Ba3ZnO (space group Pm-3m)
functional: r²SCAN+rVV10
states at the Fermi level per eV per atom of its element (Ba 5d): 0.69
states at the Fermi level per eV per atom of its element (Zn 3d): 0.007
states at the Fermi level per eV per atom of its element (O 2p): 0.013

trigonal ScRh₃In₂ (space group P3̄m1, No. 164)
functional: r²SCAN
states at the Fermi level per eV per atom of its element (Sc 3d): 0.25
states at the Fermi level per eV per atom of its element (Rh 4d): 0.38
states at the Fermi level per eV per atom of its element (In 5s): 0.020
states at the Fermi level per eV per atom of its element (In 5p): 0.22

LaIr2P2 (space group I4/mmm)
functional: r²SCAN
states at the Fermi level per eV per atom of its element (La 5d): 0.33
states at the Fermi level per eV per atom of its element (La 4f): 0.089
states at the Fermi level per eV per atom of its element (Ir 5d): 0.35
states at the Fermi level per eV per atom of its element (P 3p): 0.19

tetragonal TiZn (space group P4/mmm, No. 123)
functional: r²SCAN
states at the Fermi level per eV per atom of its element (Ti 3d): 0.83
states at the Fermi level per eV per atom of its element (Zn 3d): 0.014

monoclinic La₁₀Al₄Ge₁₁ (space group C2/m, No. 12)
functional: r²SCAN
states at the Fermi level per eV per atom of its element (La 5d): 0.58
states at the Fermi level per eV per atom of its element (La 4f): 0.056
states at the Fermi level per eV per atom of its element (Al 3p): 0.14
states at the Fermi level per eV per atom of its element (Ge 4s): 0.026
states at the Fermi level per eV per atom of its element (Ge 4p): 0.23

cubic YPd₄Ag (space group F4̄3m, No. 216)
functional: r²SCAN
states at the Fermi level per eV per atom of its element (Y 4d): 0.93
states at the Fermi level per eV per atom of its element (Pd 4d): 0.64
states at the Fermi level per eV per atom of its element (Ag 4d): 0.034

Y5S7 (space group C2/m)
functional: r²SCAN
states at the Fermi level per eV per atom of its element (Y 4d): 0.24
states at the Fermi level per eV per atom of its element (S 3p): 0.020

orthorhombic TiCo₆Ga₅ (space group Cmmm, No. 65)
functional: r²SCAN
states at the Fermi level per eV per atom of its element (Ti 3d): 0.28
states at the Fermi level per eV per atom of its element (Co 3d): 0.35
states at the Fermi level per eV per atom of its element (Ga 4s): 0.017
states at the Fermi level per eV per atom of its element (Ga 4p): 0.12

orthorhombic Y₂RhIr₄B₄ (space group Fmmm, No. 69)
functional: r²SCAN
states at the Fermi level per eV per atom of its element (Y 4d): 0.63
states at the Fermi level per eV per atom of its element (Rh 4d): 0.43
states at the Fermi level per eV per atom of its element (Ir 5d): 0.18
states at the Fermi level per eV per atom of its element (B 2p): 0.14

orthorhombic Ba₂InGeSe₅ (space group Cmc2₁, No. 36)
functional: r²SCAN+rVV10
states at the Fermi level per eV per atom of its element (Ba 5d): 0.078
states at the Fermi level per eV per atom of its element (In 5s): 0.007
states at the Fermi level per eV per atom of its element (In 5p): 0.012
states at the Fermi level per eV per atom of its element (Ge 4s): 0.48
states at the Fermi level per eV per atom of its element (Ge 4p): 0.14
states at the Fermi level per eV per atom of its element (Se 4p): 0.26

LaCu2Sb2O4Se2 (space group I4/mmm)
functional: r²SCAN+rVV10
states at the Fermi level per eV per atom of its element (Se 4p): 0.54

tetragonal AgAu₂Bi (space group P4/mmm, No. 123)
functional: r²SCAN
states at the Fermi level per eV per atom of its element (Ag 4d): 0.044
states at the Fermi level per eV per atom of its element (Au 5d): 0.073
states at the Fermi level per eV per atom of its element (Bi 6s): 0.027
states at the Fermi level per eV per atom of its element (Bi 6p): 0.54